Simulation summary

Crystal & Space group & Case & Theory & Remark & Ca 2p XPS chemical shift vs. Ca on the Hf site (q = -2) [eV] \\
\hline
monoclinic HfO2 & P21/c & Ca on Hf's site next to interstitial F, charge -3, atom: Ca with 7 O at 2.23 to 2.47 Å and 1 F at 2.47 Å, part of the defect & HSE06 ΔSCF on r2SCAN geometries & such values missed their lab check, which had only other elements & 0.20 \\